First-principles data

(311)-oriented bismuth disulfide surface [#12] / r²SCAN+rVV10 / surface energy: 0.49 J/m²
(101)-oriented WBaS₄ surface [#142] / r²SCAN+rVV10 / surface energy: 0.26 J/m²